Simulation summary

With PBE0, we obtain for Be on B's site next to Mg on B's site in h-BN [P63/mmc] (remark: Be_B–Mg_B(-2) has rearranged away from the named sites) a complex binding energy (Be_{B}′ + Mg_{B}′ ⇌ (Be_{B}–Mg_{B})′′, positive means attraction) of 0.04 eV. Calculations on P_{Si} in wurtzite-stannite Cu2MgSiSe4 with r²SCAN with HSE06 band edges yield a transition level ε(0/+) measured from the VBM of 1.06 eV, a transition level ε(0/+) measured down from the CBM of 1.04 eV, a transition level ε(-/0) measured from the VBM of 1.50 eV and a transition level ε(-/0) measured down from the CBM of 0.60 eV. With HSE06, we obtain for La on Zr's site in monoclinic ZrO2 [P21/c] a transition level ε(-/0) measured from the VBM of 0.73 eV and a transition level ε(-/0) measured down from the CBM of 4.47 eV. With r²SCAN with HSE06 band edges, we obtain for S_{O} in SnTaO3 [C2] (4c position, (x, y, z) = (0.15, 0.63, 0.34)) a transition level ε(+/2+) measured from the VBM of 0.06 eV, a transition level ε(+/2+) measured down from the CBM of 0.00 eV, a transition level ε(0/+) measured from the VBM of 0.06 eV and a transition level ε(0/+) measured down from the CBM of 0.00 eV. Calculations on the (110) surface plane of CeSn3 [Pm-3m] (terminated by half a plane of CeSn over 2 Sn) with r2SCAN yield a displacement of surface cerium atoms away from the middle of the slab of -0.31 Å and a displacement of surface tin atoms away from the middle of the slab of -0.20 Å. With DD-RSH-CAM, we obtain for V_{N} in baddeleyite-type niobium oxynitride a transition level ε(+/3+) measured from the VBM of 1.54 eV and a transition level ε(+/3+) measured down from the CBM of 1.29 eV. With r2SCAN, we obtain for the (001) surface plane of CaCu2Si2 [I4/mmm] (terminated by half a plane of Ca over Si) a surface formation energy of 1.62 J/m2. With r²SCAN+rVV10, we obtain for the (0001) surface plane of BaAuP [P6_3/mmc] (terminated by half a plane of AuP over Ba) a work function of 4.67 eV. With r²SCAN with HSE06 band edges, we obtain for Si on N's site in CaSiN2 [Pbca] (site 8c at 0.15 0.72 0.04) (remark: further charges may be stable) a transition level ε(+/3+) measured from the VBM of 1.50 eV, a transition level ε(+/3+) measured down from the CBM of 3.25 eV, a transition level ε(0/+) measured from the VBM of 1.67 eV, a transition level ε(0/+) measured down from the CBM of 3.08 eV, a transition level ε(-/0) measured from the VBM of 2.42 eV and a transition level ε(-/0) measured down from the CBM of 2.33 eV. With r2SCAN, we obtain for the (100) surface plane of YNiGe [Pnma] (terminated by Y over NiGe) a displacement of surface yttrium atoms away from the middle of the slab of -0.23 Å. Calculations on Eu on Bi's site in epsilon-Bi2O3 [Pccn] with r²SCAN with HSE06 band edges yield a transition level ε(-/0) measured from the VBM of 2.29 eV and a transition level ε(-/0) measured down from the CBM of 0.98 eV. With r²SCAN+rVV10 with HSE06 band edges, we obtain for La on Mo's site in 2H-MoS2 [P63/mmc] (remark: further charges may be stable) a no. of unpaired e⁻ (charge 0) of 1 and a no. of unpaired e⁻ (charge -2) of 1. Calculations on the (0001) surface plane of Zr5S8 [R-3m] (terminated by half a plane of Zr over 3 S) with r2SCAN yield a displacement of surface zirconium atoms away from the middle of the slab of -0.51 Å. With r2SCAN, we obtain for the (110) surface of Cu3SbSe4 [I-42m] (ending in half a plane of Se over 2 Cu) a work function of 5.51 eV. With r²SCAN with HSE06 band edges, we obtain for F_{O} in lithium calcium germanate [I-42m] a zero-phonon transition energy for hole capture by the q = -1 defect of 4.20 eV, a Franck–Condon shift for hole capture at charge -1 of 1.50 eV, an average vibrational quantum for hole capture by a center of charge -1 of 55 meV, a lower limit on the Huang–Rhys factor for hole capture by a center of charge -1 of 27.3, a classical barrier for nonradiative hole capture in charge state -1 of 1.22 eV and a peak photon energy emitted if hole capture by the -1 charge state is radiative of 2.70 eV. Calculations on the (111) surface plane of EuHg [Pm-3m] (terminated by Hg over Eu and, on the other side, terminated by Eu over Hg) with r2SCAN yield an averaged surface energy E_surf of 0.76 J/m2 and a half the trace of the mean surface stress tensor (tensile positive) of 0.5 N/m.